Computed values

At the r²SCAN+rVV10 level, a free film of layered hexagonal (P63/mmc) AlN (bare, from bulk and surface energies alone) (remark: this method missed its lab check; rough under about 2 nm) shows a thickness below which it is more stable than the wurtzite (P63mc) phase (at that phase's density) of 1.8 nm.